First-principles data

compound, system, method, remark, segregation energy from an interstitial site in bulk RuAl (negative if bound) (most stable site) [eV]
interstitial O at the Σ5 (210)[001] symmetric tilt grain boundary in RuAl with the CsCl structure, solute coverage of one atom per 1.19 nm², RPBE, not checked against measurements, -0.88